Simulation summary

According to r2SCAN, LiNiSn (space group Pnma) has a density of 6.06 g/cm³, an energy above competing phases of 29 meV/atom, a cohesive energy of 3.45 eV/atom and a states at Fermi level of 0.39 per eV per atom. According to GW (G₀W₀@HSE06), Ba4GaSbO8 (space group Cmmm) has a computed band gap of 5.22 eV. At the r2SCAN level, Ti4SiC3 (space group P63/mmc) (plane: (0 0 1), along: 1 0 0) shows an ideal shear strength of the (001) planes along a of 14.51 GPa and a shear strain at the peak stress of 11 %. At the r²SCAN+DMFT at 600 K with a fixed double counting, paramagnetic level, CrMnSb2 (space group P-3m1) shows a paramagnet's gap by DMFT of 0.0 eV, a largest instantaneous local moment along one axis by DMFT of 3.66 μB and a paramagnet's largest lasting local moment along one axis by DMFT of 3.45 μB.